Computed values

According to ωB97M-V/SMD//B3LYP-D4, the second transition state in the aqueous cleavage of the Al-Sb bond of Al(OH)2(H2O)-SbH2 (a cluster model of AlSb) by acid hydrolysis with H3O⁺ (3 further explicit waters, etchant at 1 mol/L, hydrolysis; at this point: H transfer) has an IAO partial charge of the central Al of 1.65 e and a net atomic charge of the leaving Sb from IAO population analysis of -0.27 e.